We ran r2SCAN ΔSCF on an O atom (neighbours Ga at 1.78 Å (which has 4 O), Zn at 1.98 Å (4 O), In at 2.08 Å (6 O); 3.25 Å from the defect) at an O vacancy holding one H (charge -1; as H on metal; the missing O was bonded to 2 Ga and 2 Zn; nearest metals Zn at 1.3 Å, Zn at 1.6 Å, Ga at 2.3 Å, In at 2.8 Å and Ga at 3.2 Å) in amorphous InGaZnO4 quenched at 3 K/ps (remark: not checked against measurements; a learned potential made the glass; it may ionize in a larger cell; metals trap two of the electrons, and in HSE06 such forms are almost never as stable as charge +1; without the cell's charged background, about 0.2 eV higher per unit of positive charge) and found that its EB(O 1s) − ⟨EB(O 1s, defect-free film)⟩ is -0.52 eV. We ran HSE06 ΔSCF on r2SCAN geometries on Al on Hf's site in HfZrO4 in Pc (polar orthorhombic phase, Hf and Zr in alternate (001) planes, charge -1, atom: O with 1 Hf at 2.01 Å and 2 Zr at 2.02 to 2.13 Å, 2.8 Å from the defect) (remark: such values missed their lab check) and found that its ΔEB(O 1s) relative to the same site in the perfect lattice is -0.72 eV and its ΔEB(O 1s) relative to the perfect-crystal O site average is -0.47 eV. We ran PBEsol ΔSCF on HSE06 geometries on an O atom (bonded to 1 Al at 1.90 Å and 2 In at 2.00 to 2.10 Å; 2.8 Å from the defect's centre; 0.6 Å into the amorphous In3GaZn2O8 from the interface) at an O vacancy with added F (charge +1; 2.6 Å into the amorphous In3GaZn2O8 from the interface) in a stack of amorphous Al2O3 on amorphous In3GaZn2O8 (remark: atoms' shifts narrowly missed their lab check; one small model of the interface) and found that its EB − ⟨EB⟩ for O 1s (average taken inside the amorphous In3GaZn2O8 without the defect) is 0.25 eV, its initial-state contribution to the O 1s core-level shift relative to the mean line position inside defect-free amorphous In3GaZn2O8 is -0.09 eV and its final-state term in ΔEB(O 1s), taking the interior mean of the defect-free amorphous In3GaZn2O8 as zero is 0.34 eV. When an O atom (bonded to 2 Si at 1.63 Å with an angle of 130°; 5.0 Å from the defect's centre; 4.4 Å into the amorphous SiO2 from the interface at the Ga face (0001) of GaN) at an O vacancy (charge 0; 3.6 Å into the amorphous SiO2 from the interface at the Ga face (0001) of GaN) in a stack of SiO2 on the polar faces of GaN is calculated with HSE06 ΔSCF (remark: atoms' shifts narrowly missed their lab check; one small model of the interface), the EB − ⟨EB⟩ for O 1s (average taken inside the amorphous SiO2 without the defect) is -0.21 eV. When an O atom (in CO; bonded to C) of reacted tricarbonyl(2,3-dimethylbutadiene)ruthenium (split into C8H10O2Ru (on Mo and O) and CO (on Mo)) on Mo(110) slab with a p(2×1) array of O adatoms in threefold-coordinated hollows (½ monolayer) (coverage 0.89 per nm²) is calculated with RPBE ΔSCF on r2SCAN+rVV10 geometries (remark: not checked against measurements; other products may be lower), the O 1s binding energy plus the adsorbate-free surface's work function, minus the 1s binding energy of O bonded to C in gas-phase Ru(dmbd)(CO)3 is -2.77 eV. We ran LAK ΔSCF on r2SCAN geometries on an O atom (neighbours Ga at 1.82 Å (which has 4 O), In at 2.08 Å (5 O), In at 2.13 Å (5 O)) in amorphous In-Ga oxide (In:Ga = 3:1) (defect-free, quenched sample 3) (remark: not checked against measurements; a learned potential made the glass) and found that its EB(O 1s) − ⟨EB(O 1s, defect-free film)⟩ is 0.21 eV. We ran r2SCAN ΔSCF on an O atom (of a hydroxyl; neighbours Ga at 1.91 Å (which has 4 O), Zn at 2.02 Å (4 O), In at 2.53 Å (5 O); H at 0.975 Å; 0.98 Å from the defect) at interstitial H (charge +1; as a hydroxyl; nearest metals Ga at 2.4 Å, Zn at 2.5 Å, Ga at 2.9 Å, In at 3.0 Å and In at 3.0 Å) in amorphous In-Ga-Zn oxide (In:Ga:Zn = 1:3:2) (remark: a learned potential made the glass; without the cell's charged background, about 0.2 eV higher per unit of positive charge) and found that its EB(O 1s) − ⟨EB(O 1s, defect-free film)⟩ is 1.90 eV. We ran LAK ΔSCF on r2SCAN geometries on an O atom (bonded to 1 Al at 1.87 Å and 3 Hf at 2.18 to 2.21 Å; bonded to the added Al; 4.4 Å into the monoclinic HfO2(010) from the electrode's outer plane) at Al on Hf's site (3.4 Å into the monoclinic HfO2(010) from the electrode's outer plane) in a stack of monoclinic HfO2(010) between TiN(001) electrodes with 7.5 more O per nm² (remark: atoms' shifts narrowly missed their lab check; one small model of the interface) and found that its defect-induced shift in the O 1s binding energy of the same atom is 0.56 eV. When an O atom (in C5H6OZr; bonded to H and Zr, and to Zr of the surface) of the adsorbed product of the step (O)2Zr(C5H5)(NMe2)* + H2O → (O)2Zr(C5H5)(OH)* + HNMe2 (earlier: ZrCp(NMe2)3 binds at O-H and loses NMe2 as HNMe2, then the grafted group loses NMe2 as HNMe2 to another O-H) on hydroxylated monoclinic ZrO2(-111), with 4.5 bridging OH per nm² (coverage 0.75 per nm²) is calculated with r2SCAN ΔSCF on r2SCAN+rVV10 geometries (remark: not checked against measurements; the product may have lower forms), the XPS chemical shift of O 1s vs. O bonded to 2 H in H2O(g) is -4.08 eV, the initial-state component of the O 1s binding energy shift with respect to O coordinated by 2 H atoms in gaseous H2O is -0.62 eV and the screening contribution to the O 1s binding energy shift with respect to O bound to 2 H atoms in gaseous H2O is -3.46 eV. We ran HSE06 ΔSCF on an O atom (bonded to 1 H at 0.99 Å, 1 Zn at 2.04 Å and 2 In at 2.22 to 2.30 Å; bonded to the added H; 2.9 Å into the amorphous InGaZnO4 from the interface) at an O vacancy with added NH (charge +2; 1.4 Å into the amorphous InGaZnO4 from the interface) in a stack of Al2O3 on InGaZnO4 (both amorphous) (remark: atoms' shifts narrowly missed their lab check; one small model of the interface; includes a wider rearrangement of the stack; the passivant doesn't stay bonded at the defect) and found that its defect-induced shift in the O 1s binding energy of the same atom is 1.73 eV. When an oxygen–silicon divacancy in zircon-type ZrSiO4 (charge -2, atom: O with 2 Zr at 1.97 to 1.98 Å, 1.8 Å from the defect) is calculated with HSE06 ΔSCF on r2SCAN geometries (remark: such values missed their lab check), the ΔBE(O 1s) vs. defect-free bulk is -2.44 eV. We ran PBEsol ΔSCF on HSE06 geometries on an O atom (bonded to 3 Si at 1.75 to 1.88 Å; 4.6 Å from the defect's centre; 4.8 Å into the amorphous SiO2 from the interface) at an O vacancy (charge +2; 4.4 Å into the amorphous SiO2 from the interface) in a stack of a-SiO2 on a-InGaZnO4 (model 2) (remark: atoms' shifts narrowly missed their lab check; one small model of the interface; not converged with the cell's size) and found that its defect-induced shift in the O 1s binding energy of the same atom is 2.75 eV, its initial-state O 1s binding energy shift relative to the same atom in the defect-free structure is 3.26 eV and its contribution of final-state screening to the oxygen 1s XPS shift compared with the same atom without the defect is -0.51 eV. When an O atom (in O2; bonded to O, and to C of the surface) of reacted O3 (split into CH3O (with CH3 from the slab, with no bond to the surface) and O2 (on C and Si)) on CH3-functionalized a-SiO2 with 4.1 Si-CH3 sites per nm² (coverage 0.69 per nm²) is calculated with r2SCAN ΔSCF on r2SCAN+rVV10 geometries (remark: not checked against measurements; one small patch, and a learned potential made the glass; other products may be lower; less sure, as electrons probably drifted into a level that the hole pulls down), the core-level O 1s binding-energy shift (relative to O bonded to 2 O in gaseous O3) is -8.62 eV and the final-state (screening) part of the O 1s shift (relative to O bonded to 2 O in gaseous O3) is -2.08 eV. We ran HSE06 ΔSCF on r2SCAN geometries on an O atom (neighbours Ga at 1.80 Å (which has 4 O), Ga at 1.85 Å (4 O), Zn at 2.00 Å (4 O); 3.36 Å from the defect) at an O vacancy (charge +2; the missing O was bonded to 2 Ga and 1 Zn; nearest metals Zn at 2.6 Å, Ga at 2.9 Å, Ga at 3.0 Å, Ga at 3.1 Å and Ga at 3.2 Å) in a-GaZnO (Ga:Zn = 2:1) (remark: not checked against measurements; a learned potential made the glass; without the cell's charged background, about 0.2 eV higher per unit of positive charge) and found that its EB(O 1s) − ⟨EB(O 1s, defect-free film)⟩ is 0.12 eV. We ran r2SCAN ΔSCF on r2SCAN+rVV10 geometries on an O atom (bonded to C; accepting an H bond from O; one of 2 alike) of intact adsorbed Mo(CO)6 on monoclinic HfO2(-111) hydroxylated to 2.3 bridged and 2.3 terminal OH groups/nm² (coverage 0.76 per nm²) (remark: not checked against measurements; a bond of the surface opens) and found that its core-level O 1s binding-energy shift (relative to O bonded to C in gaseous hexacarbonylmolybdenum) is -1.41 eV, its initial-state part of the O 1s shift (relative to O bonded to C in gaseous hexacarbonylmolybdenum) is -0.27 eV and its final-state (screening) part of the O 1s shift (relative to O bonded to C in gaseous hexacarbonylmolybdenum) is -1.14 eV. When an O atom (bonded to O, and to Al of the surface; one of 2 alike) of intact adsorbed O3 on pristine Al(111) (coverage 0.91 per nm²) is calculated with RPBE ΔSCF on r2SCAN+rVV10 geometries (remark: not checked against measurements; at best metastable, as a reacted form is lower), the O 1s binding energy shift relative to O bonded to O in gas-phase O3, after adding the work function of the adsorbate-free surface is -6.90 eV. We ran LAK ΔSCF on r2SCAN geometries on an O atom (neighbours Zn at 1.95 Å (which has 4 O), Zn at 1.98 Å (4 O), In at 2.19 Å (6 O), Zn at 2.30 Å (4 O); 2.65 Å from the defect) at interstitial H (charge -1; as H on metal; nearest metals Zn at 1.6 Å, Zn at 1.8 Å, Zn at 1.8 Å, Zn at 2.5 Å and Zn at 3.3 Å) in amorphous In-Zn oxide (In:Zn = 1:3) (remark: not checked against measurements; a learned potential made the glass; usually not the lowest form at this charge; without the cell's charged background, about 0.2 eV higher per unit of positive charge) and found that its EB(O 1s) − ⟨EB(O 1s, defect-free film)⟩ is -0.73 eV. We ran LAK ΔSCF on r2SCAN geometries on an O atom (neighbours Ga at 1.82 Å (which has 4 O), Zn at 1.98 Å (4 O), Zn at 2.16 Å (4 O), Zn at 2.19 Å (5 O); 2.8 Å from the defect) at an O vacancy holding one H (charge +1; as H on metal; the missing O was bonded to 2 Ga and 2 Zn; nearest metals Ga at 1.9 Å, Zn at 2.1 Å, Zn at 2.5 Å, Ga at 3.0 Å and Zn at 3.1 Å) in non-crystalline In–Ga–Zn oxide with [In]:[Ga]:[Zn] = 1:3:6 (remark: not checked against measurements; a learned potential made the glass; without the cell's charged background, about 0.2 eV higher per unit of positive charge) and found that its EB(O 1s) − ⟨EB(O 1s, defect-free film)⟩ is -0.24 eV. When an O atom (neighbours In at 2.04 Å (which has 5 O), In at 2.14 Å (5 O), In at 2.18 Å (5 O), In at 2.19 Å (6 O); 3.24 Å from the defect) at an O vacancy holding one H (charge +1; as H on metal; the missing O was bonded to 3 In; nearest metals In at 2.0 Å, In at 2.2 Å, In at 2.5 Å, In at 3.2 Å and In at 3.7 Å) in In2O3 with an amorphous structure is calculated with r2SCAN ΔSCF (remark: not checked against measurements; a learned potential made the glass; without the cell's charged background, about 0.2 eV higher per unit of positive charge), the EB(O 1s) − ⟨EB(O 1s, defect-free film)⟩ is 0.43 eV. When an O atom (bonded to 3 Hf at 1.97 to 2.09 Å; 3.8 Å from the defect's centre; 3.2 Å into the amorphous HfO2 from the interface) at an O vacancy (charge +1; spin moment 1 μB; 5.5 Å into the amorphous HfO2 from the interface) in a stack of HfO2 on SiO2 (both amorphous) is calculated with r2SCAN ΔSCF on HSE06 geometries (remark: atoms' shifts narrowly missed their lab check; one small model of the interface; the mean of any spin-split line), the EB − ⟨EB⟩ for O 1s (average taken inside the amorphous HfO2 without the defect) is -0.08 eV. We ran PBEsol ΔSCF on r2SCAN geometries on a Sn atom occupying a Mg lattice site in rock-salt MgO (charge 0, atom: O with 5 Mg at 1.97 to 2.15 Å and 1 Sn at 2.31 Å, 2.3 Å from the defect) (remark: such values missed their lab check; less sure, as charge may have moved towards the hole) and found that its ΔBE(O 1s) vs. defect-free bulk is -0.51 eV. We ran HSE06 ΔSCF on an O atom (bonded to 2 Si at 1.62 to 1.66 Å with an angle of 156°; 2.5 Å from the defect's centre; 0.3 Å into the amorphous SiO2 from the interface) at an O vacancy (charge 0; 0.5 Å into the amorphous SiO2 from the interface) in a stack of (001)Si/SiO2 structure (remark: atoms' shifts narrowly missed their lab check; one small model of the interface) and found that its EB − ⟨EB⟩ for O 1s (average taken inside the amorphous SiO2 without the defect) is -1.26 eV. When an O vacancy complexed with a H interstitial defect in alpha-quartz GeO2 (charge +1, atom: O with 1 H at 1.01 Å and 2 Ge at 1.87 to 1.95 Å, 1.0 Å from the defect) is calculated with PBEsol ΔSCF on r2SCAN geometries (remark: such values missed their lab check), the ΔBE(O 1s) vs. defect-free bulk is 2.40 eV. When an O atom (neighbours Ga at 1.90 Å (which has 4 O), Ga at 1.92 Å (5 O), In at 2.07 Å (5 O)) in a-InGaO (In:Ga = 1:1) (defect-free, quenched sample 1) is calculated with r2SCAN ΔSCF (remark: not checked against measurements; a learned potential made the glass), the EB(O 1s) − ⟨EB(O 1s, defect-free film)⟩ is 0.00 eV.